Ta2Te5 (I4/mmm) was studied in r2SCAN meta-GGA, where its DOS within ~0.2 eV of E_F equals 0.617 states/eV per atom. Within DFT-LDA, Au (C2/m) is found to have a DOS within ~0.2 eV of E_F of 0.291 states/eV per atom and a mean magnitude of the group velocity on the Fermi surface of 12.54 10⁵ m/s. Within r2SCAN meta-GGA, AgGa2As2 (Cmmm) (remark: doubtful: the k-mesh, or the interpolation on it, may be too coarse) is found to have a DOS within ~0.2 eV of E_F of 0.393 states/eV per atom. Within r2SCAN meta-GGA, Hf2W2NbN5 (Cm) is found to have a DOS within ~0.2 eV of E_F of 0.290 states/eV per atom. PbCuHfO4 (I4mm) was studied in PBE+U, where its DOS within ~0.2 eV of E_F equals 0.112 states/eV per atom. Within r2SCAN meta-GGA, BaNi2AsSb (I4mm) (+4.5% uniaxial strain along [001]) is found to have a DOS within ~0.2 eV of E_F of 0.690 states/eV per atom. Within DFT (PBEsol), MnGa (P4/mmm) (on the lattice of TiGa) is found to have a DOS within ~0.2 eV of E_F of 0.573 states/eV per atom, a mean magnitude of the group velocity on the Fermi surface of 4.586 10⁵ m/s, a degree of spin polarisation around E_F of -33.61 % and a highest spin moment of any atom of 2.752 μB. Within optB88-vdW, ReSSe (P-6m2) is found to have a DOS within ~0.2 eV of E_F of 0.825 states/eV per atom. Ba2CuS3 (P-6) (at 3 GPa) was studied in DFT (PBE) (remark: doubtful: the average over energy may be far from the value at the Fermi level itself, and can even change the other way), where its DOS within ~0.2 eV of E_F equals 0.666 states/eV per atom and its degree of spin polarisation around E_F equals -33.50 %. Within DFT (PBEsol), ZnCdW2O6 (R32) (-3% biaxial strain in the (0001) plane) is found to have a DOS within ~0.2 eV of E_F of 0.452 states/eV per atom, an E_strain of 13.61 meV per atom and a mean biaxial stress (tension positive) of -4.816 GPa. Within TPSS, RuMoN2 (P-6m2) is found to have a DOS within ~0.2 eV of E_F of 0.835 states/eV per atom and a mean magnitude of the group velocity on the Fermi surface of 3.201 10⁵ m/s. Al3Ni2 (R-3m) (-1% uniaxial strain along [0001]) was studied in r2SCAN meta-GGA, where its DOS within ~0.2 eV of E_F equals 0.597 states/eV per atom. RuPb2 (P42/mnm) was studied in DFT-LDA (remark: doubtful), where its DOS within ~0.2 eV of E_F equals 0.376 states/eV per atom. Within DFT (PBEsol), Ta2NbN3 (Cm) is found to have a DOS within ~0.2 eV of E_F of 0.056 states/eV per atom. Within PW91, Ca3Zr3Sn2C2 (P-4m2) (+0.5% biaxial strain in the (100) plane) is found to have a DOS within ~0.2 eV of E_F of 0.519 states/eV per atom. Pt6ZnAl (P4/mmm) (on the lattice of Pt6ZnSn) was studied in WC, where its DOS within ~0.2 eV of E_F equals 0.828 states/eV per atom. MoReSSe3 (P3m1) (at 1 GPa) was studied in DFT-LDA, where its DOS within ~0.2 eV of E_F equals 0.547 states/eV per atom. TiNbGe2Si2 (C2) (-1% uniaxial strain along [100]) was studied in DFT (PBEsol), where its DOS within ~0.2 eV of E_F equals 0.274 states/eV per atom, its E_strain equals 1.468 meV per atom and its tension-positive uniaxial stress equals -3.129 GPa. Within DFT (PBEsol), PdNiSi (P-62m) (+4.5% uniaxial strain along [0001]) is found to have a DOS within ~0.2 eV of E_F of 0.271 states/eV per atom and a tension-positive uniaxial stress of 3.724 GPa. In2Sb2AlP5 (Cm) (on the lattice of In2Ga2AlP5) was studied in DFT (PBEsol), where its DOS within ~0.2 eV of E_F equals 0.412 states/eV per atom. Within r2SCAN meta-GGA, CaHg2Sb2 (I4/mmm) (at 8 GPa) is found to have a DOS within ~0.2 eV of E_F of 0.412 states/eV per atom. Within DFT (PBEsol), HfWO5 (Amm2) (on the lattice of TiWO5) (remark: doubtful) is found to have a DOS within ~0.2 eV of E_F of 0.079 states/eV per atom. PtSiCSn (P3m1) was studied in optB88-vdW, where its DOS within ~0.2 eV of E_F equals 0.334 states/eV per atom. bcc Ta (+1.6% uniaxial strain along [110]) was studied in r2SCAN meta-GGA, where its DOS within ~0.2 eV of E_F equals 1.273 states/eV per atom, its mean magnitude of the group velocity on the Fermi surface equals 6.074 10⁵ m/s, its E_strain equals 2.855 meV per atom and its tension-positive uniaxial stress equals 3.237 GPa. Ta3S4 (C2/m) (+1% uniaxial strain along [100]) was studied in r2SCAN meta-GGA, where its DOS within ~0.2 eV of E_F equals 0.391 states/eV per atom. Within DFT (PBE), Sn2HfGeSb4 (Cm) (remark: doubtful) is found to have a DOS within ~0.2 eV of E_F of 0.156 states/eV per atom. ScAu2 (Fd-3m) was studied in DFT-LDA, where its DOS within ~0.2 eV of E_F equals 1.321 states/eV per atom. Nb2AlC MAX phase was studied in DFT (PBEsol), where its DOS within ~0.2 eV of E_F equals 0.396 states/eV per atom. θ-TaN (+1% biaxial strain in the (0001) plane) was studied in r2SCAN meta-GGA, where its DOS within ~0.2 eV of E_F equals 0.029 states/eV per atom, its E_strain equals 5.510 meV per atom and its mean biaxial stress (tension positive) equals 8.061 GPa. Within DFT (PBE), Zr4CoCu (I422) (on the lattice of Zr4CoAu) is found to have a DOS within ~0.2 eV of E_F of 1.278 states/eV per atom. Cu3CoSb2 (P4mm) was studied in DFT (PBE) (remark: doubtful), where its DOS within ~0.2 eV of E_F equals 0.612 states/eV per atom. Ga3AlN2AsP (Cm) (-0.75% biaxial strain in the (010) plane) was studied in DFT-LDA (remark: doubtful), where its DOS within ~0.2 eV of E_F equals 0.086 states/eV per atom.